Calculated properties

| Crystal | Symmetry | System | Functional | Remark | Result |
|---|---|---|---|---|---|
| TeOF₂ → TeF₂ + O (gas phase) | - | - | CCSD(T)//ωB97X-D3(BJ) | not checked against measurements | bond cleavage energy at 0 K 4.44 eV |
| the gas-phase reaction ZnMe(NHEt) → ZnMe + NHEt | - | - | PBE0-D3(BJ) | not checked against measurements | bond dissociation enthalpy, ΔH_298 304.5 kJ/mol; reaction entropy ΔS_r (298 K, 1 bar) 150 J/(mol K) |
| H-transfer step from adsorbed CH₃CHC(C)O to the Ru(10-15) surface, CH₃CHC(C)O* → CH₂CHC(C)O* + H* | - | - | harmonic transition-state theory on rev-vdW-DF2 | this method missed its lab check on barriers | lg(k_fwd/s⁻¹) at 200 °C 9.3; lg(k_fwd/s⁻¹) at 300 °C 9.9; lg(k_fwd/s⁻¹) at 400 °C 10.3; log10 of the reverse reaction rate per site in s⁻¹ at unit coverages and 300 °C 6.8 |
| the gas-phase reaction ZnH(NEtMe) → Zn + HNEtMe | - | - | transition-state theory on PBE0-D3(BJ) | not checked against measurements | lg(k∞/s⁻¹) at T = 200 °C -12.8; lg(k∞/s⁻¹) at T = 300 °C -8.2; lg(k∞/s⁻¹) at T = 400 °C -5.0 |
| intermediate in the aqueous cleavage of the Si-C bond of Si(OH)3-CH(SiH3)2 (a cluster model of SiC or SiCO) by OH⁻ | - | 3 further explicit waters, etchant at 1 mol/L, associative path; at this point: adduct | B3LYP-D4/C-PCM | - | Si–C(leaving group) distance 1.901 Å |
| reaction Ti(CH3)* + H* → Ti* + CH4* on Si-terminated C49-TiSi2(021) (axes a < c < b) | - | - | harmonic transition-state theory on rev-vdW-DF2 | this method missed its lab check on barriers; the saddle is only one stage's, and another may be higher; DFT didn't follow the whole path | log10 of the forward rate constant in s⁻¹ at 200 °C, per site at unit coverages 4.2; log10 of the forward rate constant in s⁻¹ at 300 °C, per site at unit coverages 6.0; log10 of the forward rate constant in s⁻¹ at 400 °C, per site at unit coverages 7.2; log10 of the reverse reaction rate per site in s⁻¹ at unit coverages and 300 °C 5.8 |
| 6-atom Mo cluster on TiN(111), with a full layer of O in the places of the next N, and H on one O in three | - | - | r2SCAN+rVV10 | an idealized termination; this method missed its lab check; reactions weren't searched for, so a lower one may exist | energy of a surface-bond-breaking form relative to the ground-state intact form -1.19 eV |
| zinc-blende InP | F-43m | B migration by the interstitial mechanism, path: the lowest for long-range travel, charge +1 | PBEsol | - | migration energy ΔE_m 0.44 eV |